Calculated properties

Q: What does PBEsol ΔSCF on r2SCAN geometries give for a substitutional Cl impurity at the Se site next to an interstitial H atom in 2H-tungsten diselenide (2H polytype, at the measured lattice, charge 0, atom: W with 1 H at 1.62 Å and 5 Se at 2.49 to 2.52 Å, 1.6 Å from the defect) (remark: such values missed their lab check, which had only other elements)?
A: The W 4f binding energy shift with respect to the pristine bulk is -0.56 eV.